Computed values

Crystal & System & Functional & Remark & Lowest-formation-energy charge state with the Fermi level at the valence band edge of 4H-SiC [e] & Defect charge state with the Fermi level at the conduction band edge of 4H-SiC [e] \\
\hline
Si vacancy with added H near the interface of SiO2 on the polar faces of 4H-SiC & 3.2 Å from the SiO$_2$/4H-SiC(0001) Si-face interface (interface 1), on the 4H-SiC side & TASK & one site in one model; shallow levels aren't counted; the passivant doesn't stay bonded at the defect; the defect moves or rebonds away from this site; a broken-symmetry spin state & 3 & -3 \\